We ran RPBE on r²SCAN geometries on the recoil ejection of F from the surface of initially bare Si(100), with buckled dimers (p(2×2)), then modified (added HF: 1.7 per nm²) (kick along the outward normal to the F atom, which has 1 F-Si bond to the surface and is outermost, 1.18 nm² cell at 0 K) (remark: the same calculation in r2SCAN missed its lab check on differences between elements' cohesive energies) and found that its unrelaxed binding energy of F (cost of removal as a neutral atom, all atoms fixed) is 5.58 eV.
When the P–vacancy complex (P_Ge–v_Si) in zinc-blende SiGe (an ordered alloy, charge -1, spin 1, about C3v symmetry, nucleus: Ge with 3 Si at 2.41 to 2.43 Å, with the most spin, mean of 3 alike) is calculated with PBEsol on HSE06 geometries (remark: the ground state is unsure; the isotropic part lacks core polarization), the a_iso(⁷³Ge) is -89.1 MHz and the ⁷³Ge axial hyperfine parameter b (defined by A∥ = a + 2b) is -4.57 MHz.
We ran PBE0-D3(BJ)//ωB97X-D3(BJ) on the gas-phase dissociative ionization e⁻ + SiMe(NH2)2 → SiMe(NH2) + NH2⁺ + 2 e⁻ (remark: not checked against measurements) and found that its E_th (thermochemical, 0 K) is 13.98 eV.
We ran DFT-r2SCAN on a vacancy of Si in 3C-SiC [F-43m] (net spin 1 μB at charge +1 and 0 μB at charge 0) (remark: the same atoms are lower as another defect; may be a broken-symmetry spin state; the spin is unsure; one charge would lose its carrier to a band; depends on the cell's size; from an extrapolated curve; such barriers missed their lab check, and real ones can be far lower) and found that its ΔE_b for h⁺ capture (Marcus), initial charge state 0 is 0.10 eV.
When the reaction N-H* + Hf(MeCp)2Me(OMe) → N-Hf(MeCp)2(OMe)* + CH4 (Hf(MeCp)2Me(OMe) = methoxo(methyl)bis(methylcyclopentadienyl)hafnium) at a full inhibitor layer of acetic acid (bound by AcOH + NH2* → C2H3O2* + NH3; 4.3 per nm²) on NH2/NH-terminated amorphous Si3N4 (4.3 NH2/nm², 4.3 NH/nm²) (A = 1.16 nm², P = 10 Pa) is calculated with transition-state theory on r²SCAN+rVV10 (remark: not checked against measurements; a spectator ligand has slipped on or left its metal; its edge-sharing tetrahedra may be unusually reactive; one patch of a glass that a learned potential made; the slab has a lower form; with estimated vibrations), the log10 of net reaction events per site per second at 150 °C, disregarding competing reactions is -25.8, the log10 of net reaction events per site per second at 250 °C, disregarding competing reactions is -21.8 and the log10 of net reaction events per site per second at 350 °C, disregarding competing reactions is -19.1.
When the reaction Al(EtCp)Cl* → AlCl* + (EtCp)* on Al/Ir-terminated IrAl(110) is calculated with optB88-vdW//rev-vdW-DF2 (remark: this method puts whole depositions too far uphill), the reaction energy with each species adsorbed separately is 0.02 eV.
We ran DFT-r2SCAN on an O atom (of a hydroxyl; neighbours Ga at 1.89 Å (which has 4 O), Zn at 2.19 Å (5 O); H at 0.966 Å; 0.97 Å from the defect) at interstitial H (charge -1; as a hydroxyl; nearest metals Ga at 2.4 Å, Zn at 2.7 Å, Ga at 2.9 Å, In at 3.1 Å and In at 3.2 Å) in amorphous In-Ga-Zn-O (In:Ga:Zn = 1:3:2) (remark: not checked against measurements; a learned potential made the glass; metals trap two of the electrons, and in HSE06 such forms are almost never as stable as charge +1; includes a lasting rearrangement of the glass; without the cell's charged background, about 0.2 eV higher per unit of positive charge; with the core hole its sign may differ) and found that its O 1s binding energy shift in the initial-state approximation, relative to the O mean in the pristine film is -0.21 eV and its initial-state ΔBE(O 1s) vs. the same atom without the defect is 0.11 eV.
We ran DFT-r2SCAN on the substitutional-interstitial Mo-N pair (Mo on the Cu site) in copper [Fm-3m] (periodic simulation cell of 108 sites) (remark: not checked against measurements; only an order of magnitude, with no vibrational entropy) and found that its log10 of the equilibrium association constant K = [XY]/([X][Y]) in dilute solution at 100 °C (pair and free-solute concentrations per host atom) is 19.2 and its log10 of the equilibrium association constant K = [XY]/([X][Y]) in dilute solution at 400 °C (pair and free-solute concentrations per host atom) is 11.0.